CuAu-ordered AlGaN<sub>2</sub>, under uniaxial strain of -3% in the [001] direction by DFT (PBE) -> static k value 10
monoclinic PtVTe<sub>4</sub> (space group P2/m), ε<sub>biax</sub> = -3% in the (001) plane, all other strains zero by PBE+D3(BJ) (remark: doubtful) -> E<sub>strain</sub> 18.91 meV per atom
hexagonal AlTi<sub>3</sub> (space group P6<sub>3</sub>/mmc) by PET-MAD-S 1.6 (machine-learned potential) -> softest optical mode frequency at q = 0 (negative if unstable) 138.9 cm⁻¹
Pb3Si3Sb8 (space group Pm) by PET-MAD-S 1.6 (machine-learned potential) -> softest optical mode frequency at q = 0 (negative if unstable) -25.89 cm⁻¹
Pb2SnS2Se (space group Imm2), +1% uniaxial strain along [100] by DFT-LDA -> E<sub>strain</sub> 0.537 meV per atom, uniaxial tensile stress (negative in compression) 0.697 GPa
monoclinic Ti<sub>2</sub>YLaO<sub>6</sub> (space group Pm) by SevenNet-l3i5 (machine-learned potential) (remark: doubtful: it relaxed to a cell whose proportions differ from the given one's by over 8%; without LO-TO splitting) -> top zone-centre optical mode 650 cm⁻¹
trigonal GaIn<sub>5</sub>NAs<sub>5</sub> (space group P3m1) by r2SCAN meta-GGA -> formation energy per atom -0.1 eV atom⁻¹
SnZnO2 (space group P4mm) by DFT-LDA -> volume per atom 16 Å³/atom
tetragonal Pb<sub>2</sub>TeS (space group P4/mmm) by DFT-LDA -> softest optical mode frequency at q = 0 (negative if unstable) -76.15 cm⁻¹
trigonal Sn<sub>3</sub>S<sub>2</sub>Se<sub>4</sub> (space group P-3m1) by r2SCAN+D3(BJ) -> length of lattice vector a 3.771 Å, unit cell dimension c 18.39 Å, crystal density 5.398 g/cc, average distance from each atom to its closest neighbor 2.665 Å
tetragonal W<sub>2</sub>B (space group I4/mcm) by SCAN -> near-Fermi-level density of states (DOS, window half-width ≈ 0.2 eV) 0.531 states/eV per atom
orthorhombic NbTa<sub>2</sub>HfO<sub>8</sub> (space group Imm2) by rSCAN -> near-Fermi-level density of states (DOS, window half-width ≈ 0.4 eV) 0.290 states/eV per atom
wurtzite SiGe (space group P63mc) by DFT (PBE) -> calculated E<sub>gap</sub> 0.4 eV; vs measured: Si0.5Ge0.5 (alloy, amorphous): optical gap 1.43 eV (film, hydrogenated a-Si,Ge:H, about 50 at.% Ge, magnetron sputtered, Tauc plot)
LaYH6O6 (space group P-6) by DFT (PBEsol) -> hole effective mass (harmonic mean over directions) 0.985 m₀
tetragonal Zr<sub>2</sub>PbBaO<sub>6</sub> (space group P4/mmm) by r2SCAN meta-GGA -> volume per atom 15 Å³/atom
hexagonal LiZnSb (space group P63mc), at 3 GPa by DFT (PBE) -> effective mass of electrons 0.13 m₀
monoclinic NiPt<sub>5</sub>Co<sub>2</sub>Si<sub>8</sub> (space group Cm) by MACE-MPA-0 (machine-learned potential) -> volume per atom 14 Å³/atom
monoclinic ScPS<sub>2</sub>Te<sub>2</sub> (space group C2) by PBE+D3(BJ) -> volume per atom 27 Å³/atom
monoclinic MoW<sub>3</sub>Se<sub>6</sub>Te<sub>2</sub> (space group Pm) by DFT (PBE) (remark: doubtful) -> effective mass of electrons 0.72 m₀
PdP2 (space group C2/c) by DFT (PBEsol) -> volume per atom 16 Å³/atom
trigonal CdMgTe<sub>2</sub> (space group P3m1) by PET-OMat-S (machine-learned potential) -> volume per atom 35 Å³/atom
LiRh3 (space group Imm2) by DFT (PBE) -> volume per atom 14 Å³/atom
Fe3PtNi4 (space group P4/mmm) by DFT (PBEsol) -> volume per atom 11 Å³/atom
Co2RuNi (space group P-6m2) by LAK (remark: not the ground state) -> near-Fermi-level density of states (DOS, window half-width ≈ 0.2 eV) 1.002 states/eV per atom, Fermi velocity averaged over the Fermi surface 2.983 10⁵ m/s, spin polarization near the Fermi level -45.40 %, max. atomic spin moment m<sub>s</sub> 2.054 μ_B